r2SCAN+SOC run on hexagonal HfPo in P63/mmc, no. 194, (10-10) surface plane, 12.8 Å slab (remark: doubtful: the cells may differ in a second way, such as a distortion that only some of them made, so their differences needn't come from the stated change) finished: work function φ = 3.55 eV
PBEsol run on ZrTi2Se6, neutral vacancy on the selenium sublattice (next to 1 Ti and 2 Zr) in a sheet, 27-atom host supercell finished: work function φ = 5.06 eV
r2SCAN run on tetragonal V3Mo2Rh in P4/mmm, no. 123, (101) surface plane, 8.6 Å slab finished: work function φ = 3.65 eV
PBEsol run on monoclinic Pd3Cu7 in C2/m, no. 12, (100) surface plane, 6.4 Å slab (remark: doubtful) finished: work function φ = 4.57 eV
HISS run on tetragonal BaRh2GaAs in I4mm, no. 107, (100) surface plane, 8.4 Å slab finished: work function φ = 3.87 eV
r2SCAN run on L12 AgCu3 in Pm-3m, no. 221, (111) surface plane, 6.4 Å slab finished: work function φ = 4.76 eV
PBEsol run on hexagonal Ba2Al in P-62m, no. 189, (10-10) surface plane, 15.2 Å slab finished: work function φ = 2.21 eV
vdW-DF-cx run on orthorhombic YGeBi in Cmcm, no. 63, (001) surface plane, 8.3 Å slab finished: work function φ = 3.51 eV
HSE12s run on Sc3CoAg2 in Cmmm, (010) surface, 20.5 Å film finished: work function φ = 3.40 eV
r2SCAN run on cubic MgRh2Si in Fm-3m, no. 225, (110) surface plane, 10.5 Å slab finished: work function φ = 4.38 eV
r2SCAN+rVV10 run on VFeGa in I4mm, (110) surface, 6.0 Å film finished: work function φ = 4.80 eV
r2SCAN run on tetragonal Hf2MnB2 in P4/mbm, no. 127, (101) surface plane, 4.4 Å slab finished: work function φ = 3.58 eV
HSE06 run on Rh3CoGa4 in P4/mmm, (110) surface, 6.3 Å film (remark: doubtful: the k-mesh, or the interpolation on it, may be too coarse) finished: work function φ = 4.65 eV
PBEsol run on tetragonal WIr in P4/mmm, no. 123, (110) surface plane, 11.7 Å slab finished: work function φ = 4.82 eV
SOGGA run on monoclinic Mo3Re2S7Te3 in Cm, no. 8, sheet, 2-layer (remark: doubtful) finished: work function φ = 4.99 eV
mBEEF run on MgHf2S4 in C2/m, (001) surface, 16.4 Å film finished: work function φ = 5.30 eV